Computed values

[r²SCAN+rVV10] C₉H₁₆DyNaO₉ (P-1): H–O nearest-neighbor distance = 1.02 Å, H–C nearest-neighbor distance = 1.09 Å, C–O nearest-neighbor distance = 1.25 Å, Dy–O nearest-neighbor distance = 2.32 Å, Na–O nearest-neighbor distance = 2.32 Å